DFT results

AlInSTe [No. 5] was studied in DFT (PBE), where its mean distance from Al to its 2 nearest neighbours equals 2.449 Å.